DFT results

## low-density non-crystalline InGaZnO4 (mass density 5.24 g/cm³), O atom (bonded to 1 In and 2 Ga at 1.90 to 2.13 Å), no defects, quench #8
HSE06 on r²SCAN geometries results
remark: such values missed their lab check; a learned potential made the glass
¹⁷O quadrupolar coupling constant C_Q: 6.33 MHz